Computed values

Within DD-r²SCAN, P substituting for O in monoclinic hafnium(IV) oxide (#14) (O site surrounded by 3 Hf atoms averaging 2.08 Å away, m_tot(q = +5) = 0 μB, m_tot(q = +4) = 1 μB, q = +4 not in its ground-state configuration) (remark: it has rearranged away from the named sites; one charge is never the lowest (negative U); the host also self-traps holes; such values missed their lab check) is found to have a spectral width of the emission at T = 0 K (h⁺ capture, initial q = +4) of 0.55 eV.